At the r2SCAN+U with spin-orbit coupling level, FeO4Os (space group P21212, no. 18) shows an angle of spin canting of 0.00 deg and a net canted moment per magnetic ion of 0.000 μB.